DFT results

Within B3LYP-D4/C-PCM with no outer waters, [TiOF4]2- (solvent: water) (distorted square-based pyramid, 2S+1 = 1) is found to have a zero-point energy of 26.4 kJ/mol and a coordination number of titanium of 5. the [CeF7]³⁻ trianion in the aqueous phase (capped octahedral, singlet) was studied in B3LYP-D4/C-PCM with no outer waters, where its zero-point energy equals 23.9 kJ/mol, its harmonic symmetric stretching wavenumber νs(Ce–ligand) equals 441 1/cm and its coordination number of cerium equals 7. aqueous [TaCl6]⁻ (octahedral, singlet) was studied in B3LYP-D4/C-PCM with no outer waters, where its zero-point energy equals 18.1 kJ/mol, its harmonic symmetric stretching wavenumber νs(Ta–ligand) equals 363 1/cm and its coordination number of tantalum equals 6. Within B3LYP-D4/C-PCM with no outer waters, [WO(O2)3]2- (solvent: water) (roughly pentagonal bipyramidal, singlet, ligand bound by 6 O; ligand, in any protonation state: peroxide) is found to have a zero-point energy of 50.0 kJ/mol and a coordination number of tungsten of 7. C4H4O4²⁻(aq) (singlet; ligand, in any protonation state: succinate) was studied in B3LYP-D4/C-PCM with no outer waters, where its zero-point energy equals 209.6 kJ/mol. aqueous [IrCl6]³⁻ (octahedral, singlet) was studied in B3LYP-D4/C-PCM with no outer waters, where its zero-point energy equals 16.9 kJ/mol, its harmonic symmetric stretching wavenumber νs(Ir–ligand) equals 285 1/cm and its coordination number of iridium equals 6. the [Ag(CN)4]³⁻ trianion in the aqueous phase (tetrahedral, singlet, ligand bound by 4 C; ligand, in any protonation state: cyanide) was studied in B3LYP-D4/C-PCM with no outer waters, where its zero-point energy equals 68.9 kJ/mol and its coordination number of silver equals 4. Within B3LYP-D4/C-PCM with no outer waters, aqueous [CdCl4]²⁻ (tetrahedral, singlet) is found to have a zero-point energy of 7.5 kJ/mol, a harmonic symmetric stretching wavenumber νs(Cd–ligand) of 234 1/cm and a coordination number of cadmium of 4. Within B3LYP-D4/C-PCM with no outer waters, [CuF4]2- (solvent: water) (square planar, doublet) is found to have a zero-point energy of 15.7 kJ/mol, a harmonic symmetric stretching wavenumber νs(Cu–ligand) of 436 1/cm and a coordination number of copper of 4. Within B3LYP-D4/C-PCM with no outer waters, [SeO3]2- (solvent: water) (trigonal pyramidal, spin multiplicity 1) is found to have a zero-point energy of 18.8 kJ/mol, a harmonic symmetric stretching wavenumber νs(Se–ligand) of 755 1/cm and a coordination number of selenium of 3. [AsCl3] in water (trigonal pyramidal, spin multiplicity 1) was studied in B3LYP-D4/C-PCM with no outer waters, where its zero-point energy equals 8.9 kJ/mol, its harmonic symmetric stretching wavenumber νs(As–ligand) equals 369 1/cm and its coordination number of arsenic equals 3. Within B3LYP-D4/C-PCM with no outer waters, the aqueous species TaF6⁻ (singlet with an octahedral ligand arrangement) is found to have a zero-point energy of 30.6 kJ/mol, a harmonic symmetric stretching wavenumber νs(Ta–ligand) of 661 1/cm and a coordination number of tantalum of 6. Within B3LYP-D4/C-PCM with no outer waters, [MoO3(O2)]2- (solvent: water) (roughly trigonal bipyramidal, singlet, ligand bound by 2 O; ligand, in any protonation state: peroxide) is found to have a zero-point energy of 34.6 kJ/mol and a coordination number of molybdenum of 5. Within B3LYP-D4/C-PCM with no outer waters, C6H5O3⁻ dissolved in water (singlet; ligand, in any protonation state: maltolate) is found to have a zero-point energy of 259.9 kJ/mol. Within B3LYP-D4/C-PCM with no outer waters, [SnCl6]2- (solvent: water) (singlet with an octahedral ligand arrangement) is found to have a zero-point energy of 15.9 kJ/mol, a harmonic symmetric stretching wavenumber νs(Sn–ligand) of 277 1/cm and a coordination number of tin of 6. Within B3LYP-D4/C-PCM with no outer waters, aqueous CHO2⁻ (singlet; ligand, in any protonation state: formate) is found to have a zero-point energy of 53.9 kJ/mol.